Simulation summary

At the GGA-PBEsol level, Mo₂TiB₄ [Immm] shows a lowest q = 0 optical phonon frequency ν_opt (minus sign if imaginary) of 201.4 cm-1, an electron-phonon coupling constant λ of 0.406 and an electron mean free path λ (300 K) of 8.352 nm.

At the PET-MAD-S 1.6 (machine-learned potential) level, ZnSn₃SeTe₃ [Amm2] shows an E_form of -0.3 eV per atom.

According to HSE, VFeO3 [R3] has a highest spin moment of any atom of 4.089 Bohr magnetons.

At the r²SCAN level, WP2 [C2/m] (-1.5% uniaxial strain along [100]) shows a longest P–neighbour distance in the first coordination sphere of 2.724 angstrom and an avg. transverse strain ε_T of 0.314 %.

According to SevenNet-0 (machine-learned potential), Ta2V2WCr [P4mm] has a highest Γ-point phonon frequency of the simulation cell of 266.4 cm-1 and a ΔH_mix relative to Ta₄WCr (P4/mmm) and V₄WCr (P4/mmm) of 13.95 meV/atom.

At the GGA-PBEsol level, AuRhHf₂ [P4/mmm] shows a lowest q = 0 optical phonon frequency ν_opt (minus sign if imaginary) of 72.60 cm-1.

At the GGA-PBEsol level, Al₂TiSr₃O₉ [P-3m1] (+1% biaxial strain in the (0001) plane, other dimensions held) shows a lowest q = 0 optical phonon frequency ν_opt (minus sign if imaginary) of 121.4 cm-1.

According to HSE, SnNi₅ [Cmmm] (remark: doubtful: the cells may be in different spin or electronic states, so their differences needn't come from the stated change) has an atomic volume of 12 Å³ per atom.

At the HSE level, SnHgAg₂S₂Te₂ [C2] shows an atomic volume of 29 Å³ per atom.

According to ωB97X, ScHg₂CuSe₄ [I-4] has a calculated smallest direct gap of 5.788 eV.

At the r²SCAN level, ZnRb₂GeS₄ [I-42m] shows an E_form of -1.1 eV per atom.

According to HSE, In₂ScYN₄ [R-3m] (+0.8% uniaxial strain along [0001]) has a calculated E_g of 3.1 eV.

At the SOGGA level, InPtZr [P-62m] (remark: without LO-TO splitting) shows a highest phonon wavenumber at q = 0 (without LO–TO splitting) of 213 cm-1.

At the r²SCAN level, SrZrP2O8 [P-3] shows a hole effective mass m_h* harmonically averaged over directions of 2.242 m_e.

At the r²SCAN level, CaGeTe₂ [C2/m] shows an atomic volume of 30 Å³ per atom.

According to r2SCAN+SOC, Mo₆Ta [R-3m] has a density of states within about 0.2 eV of the Fermi energy of 0.472 states/eV per atom.